{"formula": "the gas-phase dissociative electron attachment e⁻ + SiMe2I → SiMeI⁻ + CH3", "xc": "CCSD(T)//ωB97X-D3(BJ)", "remark": "not checked against measurements", "reaction threshold energy from thermochemistry at 0 K [eV]": 1.17}
{"formula": "wurtzite AlN with Sc on 16.7% of the cation sites", "case": "(0001) film at 0% biaxial strain, one quasi-random Al40Sc8N48 cell, single domain", "xc": "r2SCAN+rVV10", "remark": "not checked against measurements", "piezoelectric stress constant e33 [C/m²]": 1.99, "piezoelectric stress constant e31 [C/m²]": -0.69, "piezoelectric stress constant e15 [C/m²]": -0.29, "piezoelectric stress constant e31,f of a clamped thin film [C/m²]": -1.56}
{"formula": "F⁺ fragment ion production via e⁻ + WF2 → WF + F⁺ + 2e⁻ in the gas phase", "xc": "CCSD(T)//ωB97X-D3(BJ)", "remark": "not checked against measurements; a ground state's spin is unsure", "reaction threshold energy from thermochemistry at 0 K [eV]": 23.72}
{"formula": "dissociative ionization of gaseous Mo(OH)2 by electron impact to give Mo(OH) + OH⁺ + 2 e⁻", "xc": "ωB97M-V//ωB97X-D3(BJ)", "remark": "not checked against measurements", "reaction threshold energy from thermochemistry at 0 K [eV]": 17.24}